Simulation summary

Q: What does r2SCAN+rVV10 give for C18H13N3O3 [P-1, #2]?
A: The distance to the next valence band is 0.25 eV.

Task: estimate the r2SCAN+rVV10 result for GaFrSeS [P-1, #2].
Answer: distance to the next valence band 0.01 eV

Task: estimate the r2SCAN result for Pt2NaK3O6 [C2/m, #12].
Answer: distance to the next valence band 0.26 eV

Q: What does r2SCAN give for BiScO3 [P21/c]?
A: The distance to the next valence band is 0.00 eV.

Task: estimate the r2SCAN+rVV10 result for PbTl4Se3 [P4/ncc, #130].
Answer: distance to the next valence band 0.57 eV

Q: What does r2SCAN+rVV10 give for C15H17N3O3 [P-1]?
A: The distance to the next valence band is 0.07 eV.

Task: estimate the r2SCAN result for TiZnBi2O6 [P4mm, #99].
Answer: distance to the next valence band 0.00 eV

Q: What does r2SCAN+rVV10 give for Cs5InP4Se12 [P42/m, #84]?
A: The distance to the next valence band is 0.06 eV.

Q: What does r2SCAN give for CsBrO4 [I41/amd, #141]?
A: The distance to the next valence band is 0.00 eV.

Q: What does r2SCAN give for AgTbSe2 [I41md, #109]?
A: The distance to the next valence band is 0.00 eV.

Task: estimate the r2SCAN result for Li4P4O8N4H4·4H2O [P-1, #2].
Answer: distance to the next valence band 0.69 eV

Q: What does r2SCAN+rVV10 give for ZrCs2P2 [Ibam, #72]?
A: The distance to the next valence band is 0.54 eV.

Q: What does r2SCAN give for SnP2O7 [P-1, #2]?
A: The distance to the next valence band is 0.02 eV.

Q: What does r2SCAN+rVV10 give for HgAu2Te2 [C2/m]?
A: The distance to the next valence band is 0.85 eV.

Q: What does r2SCAN+rVV10 give for YErK2Te4 [P2/m, #10]?
A: The distance to the next valence band is 0.00 eV.

Task: estimate the r2SCAN+rVV10 result for C5H4ClNO3S [P21/c, #14].
Answer: distance to the next valence band 0.00 eV

Task: estimate the r2SCAN result for K4Zn3SnF12 [Im-3m].
Answer: distance to the next valence band 2.22 eV

Q: What does r2SCAN+rVV10 give for C13H14BrNO [P-1, #2]?
A: The distance to the next valence band is 0.07 eV.

Q: What does r2SCAN give for CaS2 [I4/mcm]?
A: The distance to the next valence band is 1.25 eV.

Q: What does r2SCAN+rVV10 give for Pb2(C2O4)Br2 [C2/m]?
A: The distance to the next valence band is 0.09 eV.

Task: estimate the r2SCAN result for Be2CsPH2 [Cmcm, #63].
Answer: distance to the next valence band 0.14 eV

Task: estimate the r2SCAN+rVV10 result for BaHgS2 [Pmc21].
Answer: distance to the next valence band 0.00 eV

Task: estimate the r2SCAN+rVV10 result for Cs3Cu3As2 [R-3m].
Answer: distance to the next valence band 0.10 eV

Q: What does r2SCAN+rVV10 give for In3AlSb4 [I-42m]?
A: The distance to the next valence band is 0.00 eV.